{"formula": "TaRuRhGa", "sg": "I-4m2", "xc": "DFT (r2SCAN)", "⟨ε2^inter⟩ (800–2500 nm)": 9.3}
{"formula": "YZr2RhPt2Zn3", "sg": "Amm2", "xc": "DFT (r2SCAN)", "Fermi-level DOS including spin-orbit effects [per eV per atom]": 0.73, "cohesive energy including spin-orbit coupling [eV per atom]": 4.75}